First-principles data

compound & space group & case & theory & remark & result \\
\hline
ordered CuAl0.5Ga0.5Br4 & C2 & - & GW (G₀W₀@HSE06) & - & theoretical band gap E_g 4.39 eV \\
ScInN2 & P3m1 & - & r2SCAN & - & ΔH_f -1.01 eV/atom \\
La3Al2O7 & I4/mmm & - & PBEsol & - & length of lattice vector a 3.754 Å; c 20.08 Å \\
Hf3Ni2Si4 & C2/m & - & PBEsol & - & theoretical band gap E_g 0.00 eV \\
CaCu2O3 & Pmmn & - & HSE06 & doubtful: the average over energy may be far from the value at the Fermi level itself, and can even change the other way & density of states N(E) averaged over approximately E_F ± 0.4 eV 0.188 states/eV per atom \\
CsMo3Te3 (10-10) surface & P63/m & 8.7 Å thick film & PBEsol & doubtful & work function 2.86 eV \\
La8Ge3Se5 & R-3m & sulfur-for-selenium substitution (S_Se) (site 1 of 3), 1 of 10 replaced & HSE06 & - & density of states N(E) averaged over approximately E_F ± 0.4 eV 0.234 states/eV per atom \\
V2CrGaO6 & R3 & - & HSE06 & doubtful & theoretical largest energy gap near the Fermi level 2.539 eV \\
Ca2Pb & Pnma & (100) surface, 18.4 Å film & HSEsol & doubtful: it includes the strain energy of another functional's geometry & surface energy γ 0.66 J/m² \\
ordered Cd0.5Zn0.5S (110) surface & I-42d & 7.9 Å thick film & PBEsol & - & surface energy γ 0.47 J/m² \\
Ga4BP5 & R3m & - & PBEsol & - & theoretical band gap E_g 0.66 eV \\
ZnTiO3 (001) surface & P-1 & 10.0 Å thick film & r²SCAN+D3(BJ) & - & ionisation energy 7.63 eV \\
ordered GeSe0.5Te0.5 (010) surface & Cm & 6.1 Å thick film & r2SCAN & - & electron affinity χ 4.29 eV \\
Fe3CoNi6 (010) surface & P21/m & 8.0 Å thick film & WC & doubtful: it includes the strain energy of another functional's geometry & surface energy γ 2.70 J/m² \\
FeSO4 (100) surface & Pmn21 & 5.9 Å thick film & r2SCAN & not the ground state & ionisation energy 5.44 eV \\
RbPdF6 & - & film with its surfaces parallel to the (11-20) planes, around 8 Å in thickness, indices relative to the ordered structure's axes, outermost F exchanged for Br & WC & - & work function 6.12 eV \\